Simulation summary

## Fr2NbOF5 (space group #107)
r²SCAN+rVV10 results
magnetization M: 0.00 μB per atom

## Rb3PO4 (space group #121)
DFT-r2SCAN results
density: 3.69 g/cm3
formation energy ΔEcp relative to the most competing phases: 80 meV/atom
crystal binding energy relative to isolated atoms: 4.39 eV atom⁻¹

## gallium aluminum telluride GaAl3Te6 (space group #1)
DFT-HSE06 results
theoretical bandgap energy: 1.67 eV

## cesium sodium aluminum fluoride Cs2NaAl3F12 (space group #166)
DFT-HSE06 results
theoretical minimum direct energy gap: 9.48 eV

## orthorhombic antiperovskite Ba3GeO
DFT-r2SCAN results
average volume per atom: 31.1 Å^3/atom

## thallium yttrium selenide TlYSe2 (space group #166)
HSEsol results
theoretical minimum direct energy gap: 2.46 eV
density: 6.69 g/cm3
formation energy ΔEcp relative to the most competing phases: -46 meV/atom
lab value: TlYSe2 (monoclinic): density 6.34 g/cm³ (X-ray)

## Pt-Au-In compound PtAuIn4 (space group #123)
DFT-r2SCAN results
density: 10.39 g/cm3
formation energy ΔEcp relative to the most competing phases: 1 meV/atom
crystal binding energy relative to isolated atoms: 3.58 eV atom⁻¹
DOS at EF: 0.33 per eV per atom

## Cu2Sb-type MnAlGe (space group #129)
DFT (LDA) results
ΔEf: -0.18 eV atom⁻¹